Simulation summary

r²SCAN predicts that the O–O interstitial–interstitial complex in cubic Cu [Fm-3m, cubic] (108-site cell, d(O–O) = 3.73 Å, 1 host neighbor in common, CN(O–Cu) = 6 for each) (remark: not checked against measurements) has a pair binding energy (positive when binding is favorable) of -0.089 eV.